Computed values

HSE06 (VASP, on a learned potential's structure, mesh: 2) predicts that S diffusion along the Si⁰–Si³⁺–O pathway at a thick Si(001)/SiO$_{2}$ interface (model H, entry 22, Si–Si distance 2.42 Å, Si–O–Si angle 142°) has an energy change in the hop of 2.76 eV.